First-principles data

## 4H-carborundum, Mg-C pair (Mg_Si–Cᵢ), k-type Si site, M = 1 μB (q = +1), M = 0 μB (q = 0), metastable structure at q = +1
HISS results
remark: this method missed its lab check
(+/0) donor level above the valence band: 0.47 eV
(+/0) donor level below the conduction band: 3.21 eV

## corundum (aluminum(III) oxide), Te replacing O (Te_O), M_tot = 0 μ_B at q = +2, M_tot = 1 μ_B at q = +1
HSE06 results
(2+/+) double donor level above the valence band: 3.54 eV
(2+/+) double donor level below the conduction band: 4.58 eV

## polar orthorhombic hafnium(IV) oxide in No. 29, Ti-H pair (Ti_Hf–Hᵢ), ground-state configuration in each charge state
HSE06 results
remark: not checked against measurements
(0/2-) transition level above the valence band: 4.33 eV
linear pressure coefficient of ε(0/-2) − E_VBM: 10 meV/GPa
d(EC − ET)/dp, 0/-2 level: -1 meV/GPa